With DFT-PBEsol, we obtain for Si (P63/mmc) (hexagonal-diamond structure, in tension along [2-1-10], other stresses relaxed) (remark: not checked against measurements) an ε_eng at peak tensile stress of 19.1 %.

With G0W0@ωB97X-D3(BJ)//ωB97X-D3(BJ), we obtain for gaseous IrBr3 (name: iridium tribromide) (remark: not checked against measurements) a binding energy of the occupied level numbered 19 from the HOMO, degenerate sets counted once of 14.3 eV, a binding energy of the occupied level numbered 20 from the HOMO, degenerate sets counted once of 14.8 eV, a binding energy of the occupied level numbered 21 from the HOMO, degenerate sets counted once of 24.4 eV and a binding energy of the occupied level numbered 22 from the HOMO, degenerate sets counted once of 24.9 eV.

Calculations on the tantalum interstitial (Ta_i) in α-aluminium oxide (charge -1, spin 1, about C1 symmetry, nucleus: Ta with 5 O at 2.14 to 2.23 Å and 2 Al at 2.34 Å, part of the defect and with the most spin) with DFT-HSE06 (remark: transition-metal guests' couplings missed their lab check; this charge is never the stable one; the ground state is unsure; much of the isotropic part may be the PAW potential's error; the PAW potential made test molecules' isotropic parts too large; the orbital term is left out, and may be large; the isotropic part lacks core polarization; in a test radical the isotropic part was over 25% off the all-electron value) yield a smallest-magnitude principal value of the ¹⁸¹Ta hyperfine coupling tensor of -180 MHz, an intermediate-magnitude principal value of the ¹⁸¹Ta hyperfine coupling tensor of -185 MHz and a ¹⁸¹Ta hyperfine tensor principal value of largest magnitude of -207 MHz.

Calculations on H loss from SiH2Cl2* to give SiHCl2* and H* on the Si-terminated (111) facet of NiSi2 already carrying 15.6 Si adatoms per nm² (A = 1.15 nm²) with optB88-vdW//rev-vdW-DF2 (remark: the same calculation in rev-vdW-DF2 missed its lab check on clean surfaces' barriers) yield a transition-state energy relative to the adsorbed reactant of 0.78 eV, an apparent activation barrier, referenced to the gas-phase reactant of 0.38 eV and a ΔE_TS relative to the clean surface (gas-phase reference for both) of 0.28 eV.

With DFT-r2SCAN, we obtain for near-interface V_O in a HfO2/SiO2/Si(110) heterostructure (d = 0.3 Å into a-SiO2 from the first SiO2/HfO2 interface (interface 2), site bonded to 1×Hf + 1×Si) (remark: one site in one model; shallow levels aren't counted; includes a wider rearrangement of the stack) a single stable charge state over the full range of E_F in the Si gap of 2 e.

Calculations on an O atom (bonded to 2 In and 2 Zn; 3.81 Å from the defect) (the lower in coupling of 2 such) at interstitial H (charge -1; as a hydroxyl; nearest metals In at 2.6 Å, In at 2.7 Å, In at 3.2 Å, In at 3.2 Å and In at 3.4 Å) in amorphous InZnO_x (In/Zn = 1/1) with LAK on r²SCAN geometries (remark: such values missed their lab check; a learned potential made the glass; it may ionize in a larger cell; metals trap two of the electrons, and in HSE06 such forms are almost never as stable as charge +1) yield a nuclear quadrupole coupling constant C_Q of ¹⁷O of -3.06 MHz.

With DFT-HSE06, we obtain for Nb on Si's site in 4H-SiC (P63mc) (4H polytype, charge 0, spin 1/2, on the quasi-cubic site of Si, about C1 symmetry, nucleus: Si with 4 C at 1.86 to 1.91 Å, 3.02 Å from the atom with the most spin) (remark: not fully relaxed) a local spin population from Voronoi analysis of 0.013 electrons, a spin-up minus spin-down s occupation in the atom's PAW sphere of 0.004 electrons, a site-projected net spin of p character (PAW sphere) of 0.003 electrons and a d-projected spin magnetization within the atom's PAW sphere of 0.002 electrons.

With PBEsol on r²SCAN geometries, we obtain for an extra Li atom in amorphous NbN (relaxed from the largest voids, mean over sites) (remark: the same calculation in r2SCAN missed its lab check; a learned potential made the glass; some hops don't start from their lowest state; single hops understate the barrier to diffusion) a lowest single-hop migration barrier of 1.37 eV and an E_sol at the saddle point of the easiest hop, referenced to bulk Li of 0.62 eV.

Calculations on adsorbed SiH3SiHSiH3 on the Si-terminated (111) surface of C54-phase TiSi2 at a CH3 precoverage of 10.3 nm⁻² (A = 1.36 nm²) with rev-vdW-DF2 (remark: this method missed its lab check on clean surfaces; the surface itself rearranges; the layer has a lower arrangement that the search missed; may include a further rebuilding of the surface; it binds differently on the clean surface) yield a ΔΔE_ads vs. clean surface (positive = weaker binding) of 1.70 eV.

With DFT-r2SCAN, we obtain for BP (F-43m) with Si replacing 1.56% of the P atoms (6.7×10²⁰ cm⁻³) (periodic dopants in the neutral charge state, lattice vectors of the r2SCAN-relaxed undoped host, spin-orbit effects omitted) (remark: the same calculation in HSE06 missed its lab check) a calculated band gap change of the undoped host at the same hole concentration in a jellium background of 0.010 eV, an optical mass m_opt with the acceptors replaced by host atoms and jellium at the same hole count of 0.395 mₑ and an unscreened ħω_p (undoped host, same hole concentration in jellium) of 1.53 eV.

With LAK on r²SCAN geometries, we obtain for an O atom (bonded to 1 In, 1 Ga and 1 Zn; 3.07 Å from the defect) at an O vacancy (charge +2; the missing O was bonded to 4 In; nearest metals In at 2.2 Å, In at 2.4 Å, In at 2.5 Å, In at 2.5 Å and In at 3.0 Å) in amorphous 3:2:1 indium-gallium-zinc oxide (remark: such values missed their lab check; a learned potential made the glass) a nuclear quadrupole coupling constant C_Q of ¹⁷O of 3.77 MHz.

With ωB97X-D3(BJ), we obtain for the gas-phase abstraction Ru(dmbd)(CO)3 + Br → Ru(CH3C(CH2)C(CH2)CH2)(CO)3 + HBr (dmbd: 2,3-dimethylbutadiene) an entropy of the doublet transition state relative to the separated reactants at 298 K and 1 bar of -124.0 J/(mol K) and a zero-point energy of the doublet transition state relative to the separated reactants of -19.3 kJ mol⁻¹.

With r²SCAN molecular dynamics, we obtain for a primary S recoil in WS2 (tungsten disulphide) (2H phase, CN = 3 (W), 150-atom supercell, T = 0 K, r2SCAN+rVV10 lattice parameters, v₀ ∥ [0.8 -1 0.2 -0.14], 60° from a bond axis, miss distance 1.4 Å to the S atom 2.8 Å ahead, single MD trajectory, 14.3 eV PKA) a final number of sulfur vacancies (V_S) of 1, a final number of tungsten vacancies (V_W) of 0.00, a residual misplaced atom count (interstitial, shifted or anti-site) of 1, a number of atoms relocated to another lattice site of their own species of 0.00 and a final PKA distance d_final from its starting site of 5.0 Å.

With harmonic transition-state theory on r²SCAN+rVV10//rev-vdW-DF2, we obtain for the splitting of adsorbed O2 into 2 oxygen adatoms on the (211) surface of rhodium precovered with 1.7 ethylcyclopentadienyl ligands per square nanometer (A = 1.78 nm²) (remark: the same calculation in rev-vdW-DF2 missed its lab check on clean surfaces' barriers; it may split as it lands; the slab's lower magnetic state isn't used) a log₁₀ of the forward rate constant k_f (s⁻¹) at 200 °C of 10.6, a log₁₀ of the forward rate constant k_f (s⁻¹) at 300 °C of 11.0 and a log₁₀ of the forward rate constant k_f (s⁻¹) at 400 °C of 11.3.

With r²SCAN+rVV10, we obtain for a free-standing (111) film of 10 cation layers cut from polar orthorhombic (Pca21) ZrO2 (polar axis c, with 1 × (OH⁻ added on the positive face and H⁺ added on the negative face) per 46 Å² cell) (remark: not checked against measurements; the bare film is only metastable; sensitive to the arrangement of H) a shift in bulk-based ionization potential from the bare-slab value (averaged over both surfaces) of -0.76 eV.

With HISS, we obtain for O_i in a-In-Zn-O (In:Zn = 1:2) (at a site where it rests at charge 0 as a peroxide ion, with O bonded to Zn at 1.97 Å, Zn at 2.08 Å, and O bonded to In at 2.13 Å, In at 2.23 Å, Zn at 2.42 Å, Fermi level at the conduction band minimum, against ½O2) (remark: a learned potential made the glass; not checked against measurements, and a related check on crystals missed; one site in one model; includes a lasting rearrangement of the glass) an E_f (q = -2) of -0.97 eV.

Calculations on an O atom (bonded to 1 In and 2 Zn at 1.87 to 2.09 Å) in amorphous 1:1:2 indium-gallium-zinc oxide (melt-quench model no. 8, without defects) with DFT-r2SCAN (remark: such values missed their lab check; a learned potential made the glass) yield a nuclear quadrupole coupling constant C_Q of ¹⁷O of 4.97 MHz and an asymmetry η_Q of the quadrupole coupling tensor of 0.38.

With DFT-r2SCAN, we obtain for an O atom (bonded to 1 Ga and 3 Zn; 3.97 Å from the defect) at an O vacancy holding one H (charge +1; as H on metal; the missing O was bonded to 1 Ga and 3 Zn; nearest metals Ga at 1.7 Å, Zn at 2.2 Å, Zn at 2.3 Å, Zn at 2.6 Å and Zn at 3.4 Å) in amorphous Ga-Zn oxide (Ga:Zn = 1:2) (remark: not checked against measurements; a learned potential made the glass; without the cell's charged background, about 0.2 eV higher per unit of positive charge; with the core hole its sign may differ) an initial-state O 1s core-level shift (CLS) from the mean O binding energy in the defect-free film of 0.07 eV and a ΔE_B(O 1s, initial state) with respect to the same site in the defect-free cell of 0.10 eV.

Calculations on the vacancy–gallium complex (V_Al–Ga_Al) in wurtzite aluminium nitride (#186) (charge -2, spin 1/2, about Cs symmetry, nucleus: Al with 4 N at 1.86 to 1.90 Å, 1.86 Å from the atom with the most spin, mean of 2 alike) with DD-PBE0 on HSE06 geometries yield a ²⁷Al C_Q of 3.73 MHz and a local spin population from Voronoi analysis of 0.001 electrons.

Calculations on interstitial H near the interface of Al2O3 on In-terminated InP(001) (6.1 Å into the InP from interface 2, the lower cation-terminated (001) face of InP against Al2O3, bonded to 1 P at charge +1, bonded to 1 In at charge -1) with DFT-r2SCAN (remark: one site in one model; one charge is only metastable; the same calculation in HSE06 missed its lab check) yield a thermodynamic charge-state transition energy (+1/0) from the valence band top of InP of 1.20 eV.

With DFT-r2SCAN, we obtain for Hf migration by the vacancy mechanism in Nb4N3 (I4/mmm) (on Nb's site, paired with a vacancy of Nb) a q_Bader(Hf) at the transition state of 1.54 e, a local magnetic moment on Hf in the transition state of 0 μB, a transition-state relaxation volume of 0.3 Å³ and a minimum Hf-N distance at the transition state of 2.15 Å.

Calculations on a P atom (in Cl2P; bonded to 2 Cl, and to O of the surface) of reacted PCl3 (split into Cl2P (on Hf and O) and Cl (on Hf)) on hydroxylated monoclinic HfO2(-111), with 2.3 terminal OH and 2.3 bridging OH per nm² (coverage 0.76 per nm²) with r²SCAN ΔSCF on r²SCAN+rVV10 geometries (remark: not checked against measurements; other products may be lower) yield a P 2p3/2 binding energy shift relative to P bonded to 3 Cl in gas-phase PCl3 of -1.99 eV, a P 2p3/2 BE shift, initial-state part (reference: P bonded to 3 Cl in gas-phase PCl3) of -0.85 eV and an electronic relaxation part of the phosphorus 2p3/2 XPS shift, referenced to P attached to 3 Cl in PCl3 vapour of -1.14 eV.

Calculations on an isolated Zn adatom at the A step of stepped Ir(111) (square microfacet) with transition-state theory on r²SCAN+rVV10 (remark: this method missed its lab check on barriers) yield a k_terrace per path for hopping (T = 25 °C) of 1e+10 s⁻¹, a k_terrace per path for hopping (T = 100 °C) of 3e+10 s⁻¹ and a k_terrace per path for hopping (T = 250 °C) of 1e+11 s⁻¹.

With r²SCAN+rVV10, we obtain for the etch step *GaF + HF(g) → *GaF-F + H (on 1 N) (HF splitting its H-F bond) on GaN(10-10) surface passivated with one fluorine atom on every top-layer gallium and one hydrogen atom on every top-layer nitrogen (in-plane cell area of 0.99 nm²) (remark: not checked against measurements) an adsorption energy ΔE_ads of the unreacted species (more negative = more strongly bound) of -0.63 eV and a ΔE_rxn from isolated reactants to product of 0.17 eV.

Calculations on O_i in a-In-Ga-Zn-O (In:Ga:Zn = 2:1:2) (site where it relaxes to a peroxide ion in the 0 charge state, one O coordinated to Zn at 1.94 and 1.95 Å, the other to Ga at 1.90 Å and Zn at 2.10 Å, Fermi level at the CBM, relative to ½O2) with HSE06 (relaxed in HSE06) (remark: a learned potential made the glass; not checked against measurements, and a related check on crystals missed; one site in one model; includes a lasting rearrangement of the glass) yield an E_f (q = -2) of -0.75 eV.

With LC-ωPBE-D3(BJ)/SMD//B3LYP-D4, we obtain for neutral aqueous hydrolysis of Si(CH3)2(NH2)–NHSiH3 (a cluster mimicking SiCN) at the Si–N bond (model with 3 extra explicit waters, reacting associatively in pure water) (remark: this method missed its lab check; the change with temperature is unreliable; rough, as its top isn't a saddle; ωB97M-V's Si-N barriers are far below those from measured etch rates) a common logarithm of the transition-state theory (TST) rate per bond per second in pure water at 80 °C of -0.7 and a common logarithm of the transition-state theory (TST) rate per bond per second in pure water at 160 °C of 0.1.

With DFT-HSE06, we obtain for the phosphorus interstitial (P_i) in α-molybdic oxide (#62) a nearest-neighbor P-O distance (charge state +5) of 1.52 Å, a nearest-neighbor P-O distance (charge state +3) of 1.56 Å, a nearest-neighbor P-O distance (charge state +2) of 1.55 Å, a nearest-neighbor P-O distance (charge state +1) of 1.55 Å and a nearest-neighbor P-O distance (charge state 0) of 1.54 Å.

Calculations on bond cleavage in SiF3CH3* to yield CH3* and SiF3* on the Si-terminated HfSi(210) slab (bulk cell with b < c < a) with harmonic transition-state theory on r²SCAN+rVV10//rev-vdW-DF2 (remark: the same calculation in rev-vdW-DF2 missed its lab check on barriers) yield a log₁₀ of the forward rate constant k_f (s⁻¹) at 200 °C of 1.0, a log₁₀ of the forward rate constant k_f (s⁻¹) at 300 °C of 2.8, a log₁₀ of the forward rate constant k_f (s⁻¹) at 400 °C of 4.1, a common logarithm of the rate constant of the back reaction in s⁻¹ per site, at 300 °C and unit coverages of 5.9 and a log10 of the reactive sticking coefficient at 300 °C of -7.6.

With rev-vdW-DF2//r²SCAN+rVV10, we obtain for the reaction Ga* + 3 F* + 3 iPrOH(g) → Ga vacancy + Ga(OiPr)3(g) + 3 HF(g) at a top Ga atom (originally bonded to 5 F) on fivefold site of GaF3(01-12) (cell area 2.01 nm²) (remark: r2SCAN+rVV10 missed its lab check on which materials etch) an overall ΔE per removed atom of 4.33 eV.

Calculations on an O atom (bonded to 3 In at 2.09 to 2.13 Å) in amorphous 5:1:6 indium-gallium-zinc oxide (melt-quench model no. 6, without defects) with HSE06 on r²SCAN geometries (remark: such values missed their lab check; a learned potential made the glass) yield a nuclear quadrupole coupling constant C_Q of ¹⁷O of 4.53 MHz.

With PBEsol on HSE06 geometries, we obtain for the hydrogen–vacancy complex (H_i–V_Ga) in zinc-blende gallium(III) phosphide (#216) (charge 0, spin 1, about C3v symmetry, nucleus: P with 3 Ga at 2.34 to 2.36 Å, with the most spin, mean of 3 alike) a local spin population from Voronoi analysis of 0.334 electrons.

With r²SCAN ΔSCF, we obtain for an O atom (neighbours Zn at 1.95 Å (which has 4 O), Zn at 2.03 Å (5 O), Zn at 2.11 Å (4 O), In at 2.19 Å (5 O); 1.75 Å from the defect) at an O vacancy (charge +2; the missing O was bonded to 1 In and 2 Zn; nearest metals Zn at 2.2 Å, In at 2.2 Å, Zn at 2.2 Å, Zn at 2.5 Å and Zn at 2.8 Å) in amorphous InZnO_x (In/Zn = 1/3) (remark: not checked against measurements; a learned potential made the glass; without the cell's charged background, about 0.2 eV higher per unit of positive charge) an E_B(O 1s) − ⟨E_B(O 1s, defect-free film)⟩ of 0.11 eV.